Calculated properties

Q: What does r2SCAN give for the 193Ir nuclear gamma resonance (NGR) spectrum of CaTiIr2 (space group P4/mmm)?
A: The isomer shift at Ir nuclei with respect to a metallic Ir absorber is 1.26 mm/s.

Task: estimate the r2SCAN result for the 193Ir nuclear gamma resonance (NGR) spectrum of Mg3IrBi (space group Pmma).
Answer: isomer shift at Ir nuclei with respect to a metallic Ir absorber 0.36 mm/s

Q: What does r2SCAN give for the 193Ir nuclear gamma resonance (NGR) spectrum of Heusler Ir2MnAl?
A: The isomer shift at Ir nuclei with respect to a metallic Ir absorber is -0.32 mm/s.

Q: What does r2SCAN give for the 193Ir Mössbauer spectrum of NaIrIO6 (space group P312)?
A: The isomer shift at Ir nuclei with respect to a metallic Ir absorber is -0.73 mm/s.

Task: estimate the r2SCAN result for the 193Ir nuclear gamma resonance (NGR) spectrum of NbIr (space group P21/m).
Answer: isomer shift at Ir nuclei with respect to a metallic Ir absorber 1.28 mm/s

Task: estimate the r2SCAN result for the 193Ir nuclear gamma resonance (NGR) spectrum of BaIrAl3 (space group Imma).
Answer: isomer shift at Ir nuclei with respect to a metallic Ir absorber 0.65 mm/s

Task: estimate the r2SCAN result for the 193Ir nuclear gamma resonance (NGR) spectrum of ScHfNiIr (space group F-43m).
Answer: isomer shift at Ir nuclei with respect to a metallic Ir absorber 2.29 mm/s

Task: estimate the r2SCAN result for the 193Ir nuclear gamma resonance (NGR) spectrum of Ca8IrIn2 (space group C2/m).
Answer: isomer shift at Ir nuclei with respect to a metallic Ir absorber 1.76 mm/s

Task: estimate the r2SCAN result for the 193Ir nuclear gamma resonance (NGR) spectrum of WIrZn (space group P4/nmm).
Answer: isomer shift at Ir nuclei with respect to a metallic Ir absorber 0.32 mm/s

Task: estimate the r2SCAN result for the 193Ir Mössbauer spectrum of RhIrTaO6 (space group P42nm).
Answer: isomer shift at Ir nuclei with respect to a metallic Ir absorber -1.21 mm/s

Q: What does r2SCAN give for the 193Ir nuclear gamma resonance (NGR) spectrum of V6IrSn (space group Pm-3)?
A: The isomer shift at Ir nuclei with respect to a metallic Ir absorber is 2.21 mm/s and the quadrupole splitting ΔE_Q of Ir is 0.00 mm/s.

Task: estimate the r2SCAN result for the 193Ir Mössbauer spectrum of IrZnSn (space group P4/nmm).
Answer: isomer shift at Ir nuclei with respect to a metallic Ir absorber -0.94 mm/s